Calculated properties

At the PBEsol + non-self-consistent spin-orbit coupling on rescaled r2SCAN geometries level, a free-standing 0.66 nm thick (110) film of Os2Al3 [I4/mmm] (3 atomic layers) shows a density of states at the Fermi level of 0.908 states/(eV atom).
At the PBEsol + non-self-consistent spin-orbit coupling on rescaled r2SCAN geometries level, a suspended (100)-oriented film, 0.49 nm in thickness, of PtAl₂ [Fm3̄m, no. 225] (3-atomic-layer slab with two Al-terminated surfaces) shows a density of states at the Fermi level of 0.332 states/(eV atom).
At the r2SCAN meta-GGA level, a suspended (112)-oriented film, 0.66 nm in thickness, of NbP [I4₁md, no. 109] (6 atomic planes, different top and bottom terminations (top: Nb), ordered array of 3.4 H adatoms per nm² on the upper surface) shows a density of states at the Fermi level (per atom of the conductor) of 0.550 states/(eV atom).
At the RPBE on rescaled r2SCAN geometries level, a suspended (101̄0)-oriented film, 1.19 nm in thickness, of Re [P6₃/mmc, no. 194] (10 atomic layers thick, outermost Re layer on each side 0.80 Å from the subsurface layer before relaxation) shows a density of states at the Fermi level of 0.857 states/(eV atom).
According to r2SCAN on PBEsol geometries, anti-site disordering in Al₂La [Fd3̄m, no. 227] (long-range order parameter S = 0.01, with 1 fully ordered and 0 fully disordered) (remark: the lattice partly rebuilt itself on relaxing; a cell changed shape, which a film might not allow; not fully relaxed) has a density of states at the Fermi level of 0.56 states/(eV atom) and an energy above the perfect crystal of 0.255 eV/atom.
At the r2SCAN on PBEsol geometries level, palladium atoms randomly occupying cobalt lattice sites in CoSi₂ [Fm3̄m, no. 225] (defect-to-lattice-site ratio 2.9:100, corresponding to 9% of the cobalt positions) shows a density of states at the Fermi level of 0.28 states/(eV atom).
According to PBEsol on rescaled r2SCAN geometries, a free-standing 1.69 nm thick (110) film of Al2Sc [Fd-3m] (13 atomic layers, both faces Al-terminated) has a density of states at the Fermi level of 0.651 states/(eV atom).
At the DFT (PBEsol) level, tantalum atoms randomly occupying zirconium lattice sites in ZrN [Fm3̄m, no. 225] (defect-to-lattice-site ratio 2.9:100, corresponding to 6% of the zirconium positions) shows a density of states at the Fermi level of 0.30 states/(eV atom).
At the PBEsol on rescaled r2SCAN geometries level, a suspended (100)-oriented film, 2.93 nm in thickness, of HfN [Fm3̄m, no. 225] (13-layer slab) shows a density of states at the Fermi level of 0.291 states/(eV atom).
At the PBEsol on rescaled r2SCAN geometries level, a suspended (100)-oriented film, 1.75 nm in thickness, of CoSi [P2₁3, no. 198] (film of 32 atomic layers, two mixed Co/Si surfaces cut 0.87 Å above the underlying Co/Si layer, top surface covered with an ordered nitrogen adlayer of 5.2 atoms nm⁻²) (remark: functionals differ widely on its moments) shows a density of states at the Fermi level (per atom of the conductor) of 0.396 states/(eV atom).
At the LDA on PBEsol geometries level, randomly placed Zr atoms on Ta sites in Ta [Im-3m] (12.0 per 100 lattice sites) shows a density of states at the Fermi level of 1.4 states/(eV atom).
At the PBEsol + non-self-consistent spin-orbit coupling on rescaled r2SCAN geometries level, a free-standing 1.22 nm thick (100) film of PtAl [P213] (10 atomic layers, both faces Al/Pt-terminated and cut 0.92 Å above the next Al/Pt layer, with 4.2 N atoms/nm² adsorbed in an ordered layer on the top face) shows a density of states at the Fermi level (per atom of the conductor) of 0.219 states/(eV atom).